DD-PBE0 on HSE06 geometries predicts that Feᵢ in α-quartz SiO₂ (charge +1, spin 3/2, about C2 symmetry, nucleus: O with 2 Si at 1.65 Å and 1 Fe at 2.11 Å, 2.11 Å from the atom with the most spin, mean of 2 alike) has an isotropic ¹⁷O hyperfine coupling a of -6.18 MHz, an axial ¹⁷O hyperfine coupling b (A∥ = a + 2b) of -1.18 MHz, a quadrupole coupling eQVzz/h of ¹⁷O of -5.15 MHz and a net spin on the atom (in its Voronoi cell) of 0.026 electrons.
r²SCAN on HSE06 geometries gives Se(O) in wurtzite ZnO (charge +1, spin 1/2, about C1 symmetry, nucleus: O with 4 Zn at 1.93 to 2.02 Å, 3.21 Å from the atom with the most spin) (remark: in a test radical the isotropic part was over 25% off the all-electron value) an isotropic ¹⁷O hyperfine coupling a of -15.0 MHz and an axial ¹⁷O hyperfine coupling b (A∥ = a + 2b) of -13.1 MHz.
hybrid DFT (HSE06) predicts that B(Si) in hafnon (HfSiO₄) (charge 0, spin 1/2, about Cs symmetry, nucleus: O with 1 B at 1.63 Å and 2 Hf at 2.30 to 2.37 Å, with the most spin) has an isotropic ¹⁷O hyperfine coupling a of -53.7 MHz, an axial ¹⁷O hyperfine coupling b (A∥ = a + 2b) of -128 MHz, a quadrupole coupling eQVzz/h of ¹⁷O of -13.5 MHz, a field-gradient asymmetry η of 0.46, a net spin on the atom (in its Voronoi cell) of 0.860 electrons and a net s spin on the atom (in its PAW sphere) of 0.013 electrons.
hybrid DFT (HSE06) predicts that Cu(Zr) in m-ZrO₂ (charge +1, spin 1, about C1 symmetry, nucleus: O with 3 Zr at 2.04 to 2.19 Å, 2.85 Å from the atom with the most spin) (remark: a lower, rearranged state exists) has an isotropic ¹⁷O hyperfine coupling a of -2.29 MHz, an axial ¹⁷O hyperfine coupling b (A∥ = a + 2b) of -2.26 MHz, a quadrupole coupling eQVzz/h of ¹⁷O of 1.52 MHz, a field-gradient asymmetry η of 0.77, a net spin on the atom (in its Voronoi cell) of 0.024 electrons and a net s spin on the atom (in its PAW sphere) of 0.001 electrons.
PBEsol on HSE06 geometries predicts that the Va(Al)–Hᵢ center in α-Al₂O₃ (charge 0, spin 1, about C1 symmetry, nucleus: O with 4 Al at 1.87 to 2.01 Å, 2.5 Å from the atom with the most spin) (remark: the ground state is unsure) has an isotropic ¹⁷O hyperfine coupling a of -5.19 MHz, an axial ¹⁷O hyperfine coupling b (A∥ = a + 2b) of -10.9 MHz and a net spin on the atom (in its Voronoi cell) of 0.134 electrons.
hybrid DFT (HSE06) gives S on O's site in monoclinic HfO2 [P21/c] (charge +3, spin 1/2, on the O site with 3 Hf at a mean 2.08 Å, about C1 symmetry, nucleus: O with 3 Hf at 2.06 to 2.15 Å, 2.53 Å from the atom with the most spin) (remark: this charge is never the stable one) an isotropic ¹⁷O hyperfine coupling a of -26.9 MHz, an axial ¹⁷O hyperfine coupling b (A∥ = a + 2b) of -14.3 MHz, a quadrupole coupling eQVzz/h of ¹⁷O of 1.31 MHz, a field-gradient asymmetry η of 0.55, a net spin on the atom (in its Voronoi cell) of 0.088 electrons and a net s spin on the atom (in its PAW sphere) of 0.004 electrons.
PBEsol on HSE06 geometries predicts that Ti on Hf's site in HfZrO4 [Pc] (polar orthorhombic phase, Hf and Zr in alternate (001) planes, charge +1, spin 1/2, about C1 symmetry, nucleus: O with 1 Ti at 1.89 Å, 1 Zr at 2.25 Å and 1 Hf at 2.52 Å, 2.29 Å from the atom with the most spin) (remark: a lower, rearranged state exists) has an isotropic ¹⁷O hyperfine coupling a of -25.1 MHz, an axial ¹⁷O hyperfine coupling b (A∥ = a + 2b) of -52.3 MHz, a quadrupole coupling eQVzz/h of ¹⁷O of -4.96 MHz and a net spin on the atom (in its Voronoi cell) of 0.345 electrons.
r²SCAN on HSE06 geometries gives the N(O)–Va(O) center in β-Ga₂O₃ [C2/m, #12] (charge +2, spin 1/2, on the O site with 4 Ga at a mean 2.01 Å and the O site with 3 Ga at a mean 1.87 Å, about C1 symmetry, nucleus: O with 3 Ga at 1.82 to 1.99 Å, 2.57 Å from the atom with the most spin) (remark: in a test radical the isotropic part was over 25% off the all-electron value) an isotropic ¹⁷O hyperfine coupling a of -41.7 MHz and an axial ¹⁷O hyperfine coupling b (A∥ = a + 2b) of -11.6 MHz.
PBEsol on HSE06 geometries predicts that P(O) in InGaZnO₄ (indium gallium zinc oxide) [P2/m, #10] (Ga and Zn ordered in rows, charge 0, spin 1/2, on the O site with 2 Ga and 2 Zn at a mean 2.03 Å, about Cs symmetry, nucleus: O with 2 Ga at 1.86 to 1.87 Å and 1 Zn at 2.04 Å, 2.96 Å from the atom with the most spin) (remark: this charge is never the stable one) has an isotropic ¹⁷O hyperfine coupling a of -30.0 MHz, an axial ¹⁷O hyperfine coupling b (A∥ = a + 2b) of -6.68 MHz, a quadrupole coupling eQVzz/h of ¹⁷O of 6.35 MHz and a net spin on the atom (in its Voronoi cell) of 0.044 electrons.
DD-PBE0 on HSE06 geometries gives Ga(Ti) in rutile TiO₂ [P4₂/mnm, #136] (charge 0, spin 1/2, about C1 symmetry, nucleus: O with 1 Ga at 2.04 Å and 2 Ti at 2.14 Å, with the most spin) an isotropic ¹⁷O hyperfine coupling a of -41.4 MHz, an axial ¹⁷O hyperfine coupling b (A∥ = a + 2b) of -122 MHz, a quadrupole coupling eQVzz/h of ¹⁷O of -12.7 MHz and a net spin on the atom (in its Voronoi cell) of 0.820 electrons.
DD-PBE0 on HSE06 geometries gives the O(N)–Va(Si) center in sinoite (Si₂N₂O) (charge -2, spin 1/2, about C1 symmetry, nucleus: O with 2 Si at 1.62 Å, part of the defect, 3.04 Å from the atom with the most spin) an isotropic ¹⁷O hyperfine coupling a of 2.00 MHz, an axial ¹⁷O hyperfine coupling b (A∥ = a + 2b) of -0.26 MHz, a quadrupole coupling eQVzz/h of ¹⁷O of -4.98 MHz and a net spin on the atom (in its Voronoi cell) of -0.001 electrons.
PBEsol on HSE06 geometries predicts that C(O) in rock-salt MgO (charge +3, spin 1/2, about Cs symmetry, nucleus: O with 6 Mg at 1.99 to 2.15 Å, 3.94 Å from the atom with the most spin, mean of 2 alike) (remark: this charge is never the stable one) has an isotropic ¹⁷O hyperfine coupling a of -1.05 MHz, an axial ¹⁷O hyperfine coupling b (A∥ = a + 2b) of -0.53 MHz, a quadrupole coupling eQVzz/h of ¹⁷O of -0.42 MHz and a net spin on the atom (in its Voronoi cell) of 0.003 electrons.